Simulation summary

Within r2SCAN+D3(BJ)-ATM, the (11$\bar{2}$0) surface plane of TiMo$_{3}$Ga$_{2}$C$_{2}$ in #156 (7.6 Å thin film) (remark: doubtful: it includes the strain energy of another functional's geometry) is found to have a surface energy γ of 2.66 J/m2.
The (11$\bar{2}$0) surface plane of ZnAl$_{4}$As$_{4}$Se in #160 (4.0 Å thin film) was studied in MACE-MPA-0+D3(BJ) (machine-learned potential), where its surface energy γ equals 0.77 J/m2.
The (110) surface plane of La$_{2}$RuPd in #225 (10.1 Å thin film) was studied in PET-OMat-S (machine-learned potential), where its surface energy γ equals 0.66 J/m2.
The (010) surface plane of WMoGeSi$_{3}$ in #63 (11.9 Å thin film) was studied in HSE06 (remark: doubtful: it includes the strain energy of another functional's geometry), where its surface energy γ equals 2.44 J/m2.
Within SevenNet-l3i5 (machine-learned potential), the (001) surface plane of inverse trirutile Cr$_{2}$TeO$_{6}$ (9.1 Å thin film) is found to have a surface energy γ of 1.99 J/m2.
The (110) surface plane of Pb$_{2}$CdSSe$_{2}$ in #107 (11.9 Å thin film) was studied in WC (remark: doubtful: it includes the strain energy of another functional's geometry), where its surface energy γ equals 0.26 J/m2.
The (010) surface plane of TiNb$_{2}$Mo$_{3}$ in #35 (6.8 Å thin film) was studied in r2SCAN, where its surface energy γ equals 2.64 J/m2.
The (010) surface plane of HfTi$_{2}$CrC$_{4}$ in #12 (6.1 Å thin film) was studied in PBEsol, where its surface energy γ equals 3.17 J/m2.